Calculated properties

Task: estimate the r²SCAN on HSE06 geometries result for F on O's site next to interstitial F in InGaZnO4 [P2/m] (Ga and Zn ordered in rows, charge +2, spin 1, on the O site with 2 Ga and 2 Zn at a mean 1.99 Å, about C1 symmetry) (remark: the defect's images may have set the spin's place).
Answer: net spin magnetization summed over all F sites 0.02 electrons, net spin magnetization summed over all Ga sites -0.03 electrons, net spin magnetization summed over all In sites -0.01 electrons, net spin magnetization summed over all O sites 1.94 electrons and net spin magnetization summed over all Zn sites 0.07 electrons

Task: estimate the DD-PBE0 on r²SCAN+rVV10 geometries result for Hf-substituted rutile TiO2 (1 Hf_Ti per 8-f.u. cell) ((110) film, -2% epitaxial strain, C2/m structure) (remark: not checked against measurements; for one orientation of the dopants).
Answer: computed band gap E_g 3.24 eV

Task: estimate the r²SCAN+rVV10 result for aniline adsorbed on α-cristobalite SiO2(101) with 4.9 OCH3 per nm² (1.63 nm² cell).
Answer: shortest distance from the molecule's H to the surface's O 1.98 Å and net Bader charge of the adsorbed molecule 0.00 e

Task: estimate the rev-vdW-DF2 result for an overlayer of O atoms on hexagonal MoSi2(10-11) (Si termination) (slab cell with a surface area of 1.07 nm²) (remark: lies above a mixture of thinner and denser layers in rev-vdW-DF2).
Answer: Φ at 3.7 adsorbates per nm² 5.20 eV, mean net charge per adsorbate from Bader analysis, coverage 3.7 per nm² -1.59 e, Φ at 9.4 adsorbates per nm² 5.61 eV and mean net charge per adsorbate from Bader analysis, coverage 9.4 per nm² -1.59 e

Task: estimate the LAK result for AlB2-type TaB2 [#191] (r2SCAN-relaxed structure).
Answer: G/A (ballistic) across (0001) 1.35 ×10¹⁵ S/m², G/A (ballistic) across (10-10) 1.29 ×10¹⁵ S/m², G/A (ballistic) across (11-20) 1.31 ×10¹⁵ S/m² and G/A (ballistic) across (10-11) 1.31 ×10¹⁵ S/m²

Task: estimate the DFT-r2SCAN result for (Sc, Ta) co-doped monoclinic ZrO2 (P21/c) with 3.12% Sc and 3.12% Ta on the cation sites (zero pressure, one Zr30ScTaO64 SQS) (remark: not checked against measurements).
Answer: energy referenced to the polar Pca21 structure -51.3 meV per formula unit

Task: estimate the DD-RSH-CAM result for the Al_Y defect in cubic Y2O3 (substitutional site 8a, coordination number 6 with O ligands, mean bond length at the site 2.28 Å) (remark: this charge state isn't settled).
Answer: nearest-neighbour Al–O distance, charge state 0 2.04 Å, displacement of Al from the lattice site in charge state 0 0.01 Å, nearest-neighbour Al–O distance, charge state -1 1.94 Å, displacement of Al from the lattice site in charge state -1 0.03 Å, nearest-neighbour Al–O distance, charge state -2 1.82 Å and displacement of Al from the lattice site in charge state -2 1.28 Å

Q: What does ωB97X-D3(BJ) give for gaseous MoCp2F (name: bis(cyclopentadienyl)fluoromolybdenum)?
A: The ZPE is 4.710 eV.

Task: estimate the DD-PBE0 result for one F atom replacing one O atom in amorphous In-Ga-Zn oxide (In:Ga:Zn atomic ratio 1:1:2) (parent site O, CN = 3: Ga (1.82 Å), Zn (1.96 Å), Zn (1.97 Å)) (remark: a learned potential made the glass; not checked against measurements; one site in one model).
Answer: energy of reaction of ½F2 with the oxygen vacancy of charge 0 to give a filled site of charge +1 (Fermi level at the bottom of the conduction band, negative if energetically favourable) -4.04 eV and energy of reaction of ½F2 with the oxygen vacancy of charge +2 to give a filled site of charge +1 (Fermi level at the bottom of the conduction band, negative if energetically favourable) -5.09 eV

Task: estimate the r²SCAN+rVV10 result for the reaction SiH2Cl2(g) → SiH2Cl* + Cl* (dissociative adsorption) at the two atoms of one dimer (bare Si and bare Si) on Si(001)-(2×1) with spectator H adatoms and a single C atom buried directly below the reaction site (in-plane supercell area 2.36 nm²) (remark: this method missed its lab check on barriers).
Answer: forward reaction barrier from the adsorbed state 0.05 eV, ΔE_TS with reactants at infinite separation as reference -0.39 eV, activation energy for the back reaction 2.11 eV and overall energy barrier (largest rise from any state to a later one) 0.05 eV

Task: estimate the a collision-limit estimate on CCSD(T)//PBE0-D3(BJ) result for the gas-phase reaction Rh(Me-amd)(CO)2 → Rh(CO)2 + Me-amd (Me-amd: N,N'-dimethylacetamidinato) (remark: not checked against measurements; the program warned about an electronic state).
Answer: log₁₀ of the upper-bound high-pressure-limit rate coefficient in s⁻¹ at 200 °C -25.5, log₁₀ of the upper-bound high-pressure-limit rate coefficient in s⁻¹ at 300 °C -17.5 and log₁₀ of the upper-bound high-pressure-limit rate coefficient in s⁻¹ at 400 °C -11.8

Task: estimate the r²SCAN+rVV10 result for the reaction C4H9O2* + H2O → C4H10O2 + OH* at a full inhibitor layer of butanal (bound by butanal + H* → C4H9O*; 3.0 per nm²) on hydroxylated ZrO2(-111) in the monoclinic phase, with 4.5 bridging OH/nm² (in-plane cell area 1.33 nm²) (remark: this method missed its lab check on layers' densities and losses).
Answer: ΔE, separated reactants → adsorbed products -0.16 eV, reaction energy including product desorption, relative to the separated reactants 1.40 eV, reaction energy from the separated reactants to the separated products, with the surface annealed 1.16 eV and E_des of the gaseous product 1.56 eV

Task: estimate the LAK on r²SCAN geometries result for an O atom (bonded to 2 Ga and 1 Zn; 2.54 Å from the defect) at an O vacancy holding one H (charge -1; as H on metal; the missing O was bonded to 2 In and 2 Ga; nearest metals Ga at 1.8 Å, Ga at 2.2 Å, In at 2.3 Å, In at 2.3 Å and Ga at 3.4 Å) in amorphous InGaZnO_x (In/Ga/Zn molar ratio 4/1/1) (remark: such values missed their lab check; a learned potential made the glass; the structure isn't a minimum in HSE06; it may ionize in a larger cell; metals trap two of the electrons, and in HSE06 such forms are almost never as stable as charge +1).
Answer: nuclear quadrupole coupling constant C_Q of ¹⁷O 3.44 MHz

Q: What does harmonic transition-state theory on r²SCAN+rVV10//rev-vdW-DF2 give for CHCHCHCHCHO* + O* → CHCCHCHCHO* + OH* on Mo(110) (remark: the same calculation in rev-vdW-DF2 missed its lab check on barriers)?
A: The log10(k_f/s⁻¹) at 200 °C, per site at unit coverages is -2.3, the log10(k_f/s⁻¹) at 300 °C, per site at unit coverages is 0.5, the log10(k_f/s⁻¹) at 400 °C, per site at unit coverages is 2.5 and the log10 of the site-normalized backward rate constant in s⁻¹ at unit coverages, 300 °C is 3.5.

Q: What does rev-vdW-DF2 on r²SCAN+rVV10 geometries give for isolated Ti atom on defective free-standing ML 1T-ZrS2 (one V_S, upper S sublayer) (remark: not checked against measurements; may not be converged; a trap on the path costs more to leave; from below, a trap on the path costs more to leave)?
A: The E_a for penetration of the sheet from above, from the landing site is 0.76 eV and the bottom-to-top penetration barrier (E_b) from the as-landed adsorbed state is 1.76 eV.

Q: What does PBE0-D3(BJ)//ωB97X-D3(BJ) give for the gas-phase dissociative electron attachment e⁻ + GaCl3(CO) → GaCl2(CO) + Cl⁻ (remark: not checked against measurements)?
A: The thermodynamic threshold energy at 0 K is 0.69 eV.

Task: estimate the a collision-limit estimate on r²SCAN-D4//PBE0-D3(BJ) with Lindemann falloff result for the gas-phase reaction Ti(CH3)Cl3 → TiCl3 + CH3 (remark: not checked against measurements).
Answer: log₁₀ k_ub (s⁻¹), upper bound at T = 300 °C and p(N2) = 100 Pa -3.2

Task: estimate the RPBE//rev-vdW-DF2 result for Al(Me-amd)(C2H5) on CoAl(110), mixed Al/Co termination (Me-amd: N,N'-dimethylacetamidinate) (remark: the same calculation in rev-vdW-DF2 missed its lab check).
Answer: formation energy relative to Al(s), CH4(g), NH3(g) and H2(g) 5.51 eV

Task: estimate the DFT-r2SCAN result for 1/2[1-11](110) slip in RhAl [#221] (ε_∥ = +2% (biaxial, in-plane, tension positive)) (remark: not checked against measurements).
Answer: τ_max (relaxed only along the normal) 13.75 GPa and γ-surface energy at the full slip vector, atoms relaxed only perpendicular to the slip plane 1439 mJ/m²

Task: estimate the r²SCAN-D4//ωB97X-D3(BJ) result for the gas-phase dissociative ionization e⁻ + SiMe3(Me-amd) → SiMe3 + Me-amd⁺ (rearranged) + 2 e⁻ (Me-amd: N,N'-dimethylacetamidinato) (remark: not checked against measurements).
Answer: thermodynamic threshold energy at 0 K 12.00 eV

Q: What does ωB97M-V//ωB97X-D3(BJ) give for the gas-phase dissociation MoOCl(NEtMe)⁻ → MoCl(NEtMe) + O⁻ (remark: not checked against measurements)?
A: The dissociation energy at 0 K is 6.39 eV.

Q: What does LC-ωPBE-D3(BJ)/SMD//B3LYP-D4 give for the aqueous cleavage of the Ge-Ge bond of Ge(GeH3)(OH)2-GeH3 (a cluster model of germanium) by HF with HCl (1 M pre-complexed etchant, +3 explicit H2O, associative route) (remark: this method missed its lab check; the change with temperature is unreliable; ωB97M-V's barriers for Ge and SiGe are far above those from measured etch rates)?
A: The log10(k_Eyring/s⁻¹) per bond at 80 °C with 1 mol/L pre-associated etchant is -12.1.

Task: estimate the DFT-PBEsol result for Mg-doped antipolar orthorhombic Pbca Hf0.5Zr0.5O2 with 3.12% Mg on the cation sites and 1.56% charge-compensating O vacancies on the O sites (film constrained in plane to the (111) net of the polar phase, biaxially strained by -3%, own lowest-energy orientation, alloy modeled by one Zr16Hf15MgO63 SQS) (remark: not checked against measurements).
Answer: ΔE vs. polar Pca21 film -20.1 meV per formula unit

Q: What does r²SCAN+rVV10 give for BCl3 on W(110) precovered with 0.5 ML O in threefold hollow sites, (2×1) cell (non-dissociative adsorption, θ = 0.88 nm⁻²) (remark: not checked against measurements; at best metastable, as a reacted form is lower in r2SCAN+rVV10)?
A: The binding energy to the surface (negative if bound) is -1.00 eV.